Simulation summary

Fe<sub>2</sub>CoRu (space group Fm-3m) was studied in DFT-r2SCAN, where its magnetization M equals 2.25 μ_B/atom.